With r2SCAN with spin–orbit coupling, we obtain for monoclinic C14H16BrNO4 (P21) a r2SCAN gap with the coupling of 2.74 eV.
With r2SCAN, we obtain for orthorhombic ErPS (Pnma) a nearest neighbours (P–P) of 2.24 Å and a nearest neighbours (Er–S) of 2.71 Å.
With r2SCAN+U, we obtain for rhombohedral SrFeTi(PO4)3 (R3c) a bulk over shear modulus of 2.43, a longitudinal sound speed of 7.56 km/s, a transverse sound speed of 3.89 km/s, a mean sound speed of 4.36 km/s, a Debye temperature of 550 K and a minimum lattice thermal conductivity of 1.5 W/(m K).
Calculations on rhombohedral K4CeAc3O8 (R-3m) with r2SCAN+U yield a site moments (Ce) of 0.94 μB.
With r2SCAN shifted to the HSE06 gap, we obtain for rhombohedral Rb2U3TcO12 (R-3m) a refractive index at 589 nm (across c) of 2.15 and a refractive index at 589 nm (along c) of 2.26.
Calculations on rhombohedral Ce3Pr4PmN8 (R-3m) with r2SCAN yield a formation energy of -1.61 eV per atom.
Calculations on tetragonal KEuCu2Te4 (P4mm) with r2SCAN+rVV10 yield a density of 6.41 g/cm³.
With r2SCAN+rVV10, we obtain for tetragonal PdBiSb (P4/nmm) an interband ε2 (3 eV) of 8.8 and an interband ε2 (5 eV) of 9.0.
With r2SCAN, we obtain for rhombohedral Ti2FeRhSb2 (R3m) a mean Bader charge (Ti) of 1.37 e, a mean Bader charge (Fe) of -0.61 e, a mean Bader charge (Rh) of -1.29 e and a mean Bader charge (Sb) of -0.42 e.
With r2SCAN, we obtain for tetragonal Y2Ir4GaSi3 (P-4m2) an interband ε2 (3 eV) of 11 and an interband ε2 (5 eV) of 8.1.
Calculations on RbReCl6 (C2/c) with r2SCAN+rVV10 yield a magnetic moment of 0.25 μB per atom.
Calculations on tetragonal Nb2Co2InBi (I-42d) with r2SCAN shifted to the HSE06 gap yield a refractive index at 589 nm (across c) of 7.90 and a refractive index at 589 nm (along c) of 8.10.
Calculations on rock-salt cerium nitride with r2SCAN yield an interband ε2 (0.5 eV) of 19, an interband ε2 (0.75 eV) of 12, an interband ε2 (1 eV) of 10, an interband ε2 (1.25 eV) of 7.5, an interband ε2 (1.5 eV) of 5.1 and an interband ε2 (2 eV) of 3.3.
With r2SCAN, we obtain for tetragonal ordered CaPt2In0.5Al1.5 (P-4m2) a mean Bader basin volume (Ca) of 13.8 Å³, a mean Bader basin volume (Pt) of 31.6 Å³, a mean Bader basin volume (In) of 19.0 Å³ and a mean Bader basin volume (Al) of 7.6 Å³.
Calculations on tetragonal Y2Cu3AuGe4 (P-4m2) with r2SCAN yield a permittivity at 633 nm (ε1) of -0.95 and a permittivity at 633 nm (ε2) of 20.
Calculations on triclinic LiPd(IO3)4 (P-1) with r2SCAN+rVV10 yield a mean Bader charge (Li) of 0.91 e, a mean Bader charge (Pd) of 1.40 e, a mean Bader charge (I) of 2.71 e and a mean Bader charge (O) of -1.09 e.